At the r2SCAN level, interstitial O in Ta5N6 (P63/mcm) (another low site, O next to 4 Ta and 6 N, 1.79 Å from the nearest ideal Ta site) (remark: not checked against measurements; the real crystal is probably full of vacancies, unlike this ideal one) shows a relative energy (above r2SCAN's most stable site, which has O next to 3 Ta and 4 N; without zero-point energy) of 0.03 eV.
At the RPBE on rescaled r2SCAN geometries level, interstitial C (C_i) in NiSi (nickel monosilicide) (No. 62) (another low site, C next to 4 Si and 2 Ni, host Ni displaced off the lattice sites, 0.78 Å from the nearest ideal Ni site) (remark: not checked against measurements) shows a relative energy (above r2SCAN's most stable site, which has C next to 3 Si and 3 Ni; without zero-point energy) of 0.16 eV.
At the RPBE on rescaled r2SCAN geometries level, interstitial O (O_i) in VSi2 (vanadium disilicide) (No. 180) (another low site, O next to 2 Si and 1 V, 1.39 Å from the nearest ideal Si site) (remark: not checked against measurements) shows a relative energy (above r2SCAN's most stable site, which has O next to 2 Si and 2 V; without zero-point energy) of 0.12 eV.
At the RPBE on rescaled r2SCAN geometries level, interstitial F (F_i) in ZrC (zirconium monocarbide) (No. 225) (another low site, F takes a site of C and pushes that atom out, F next to 6 Zr and 1 C, host C displaced off the lattice sites, 0.21 Å from the nearest ideal C site) (remark: not checked against measurements) shows a relative energy (above r2SCAN's most stable site, which has F next to 6 Zr and 1 C, host C displaced off the lattice sites; without zero-point energy) of 0.24 eV.
At the r2SCAN level, interstitial He in TiC (Fm-3m) (another low site, He takes a site of C and pushes that atom out, He next to 6 Ti and 4 C, host C displaced off the lattice sites, 0.43 Å from the nearest ideal C site) (remark: not checked against measurements) shows a relative energy (above r2SCAN's most stable site, which has He next to 6 Ti and 4 C, host C displaced off the lattice sites; without zero-point energy) of 0.08 eV.
At the r2SCAN level, interstitial Cl (Cl_i) in HfC (hafnium monocarbide) (No. 225) (another low site, Cl takes a site of C and pushes that atom out, Cl next to 6 Hf and 6 C, host C displaced off the lattice sites, 0.04 Å from the nearest ideal C site) (remark: not checked against measurements) shows a relative energy (above r2SCAN's most stable site, which has Cl next to 6 Hf and 2 C, host C displaced off the lattice sites; without zero-point energy) of 0.12 eV.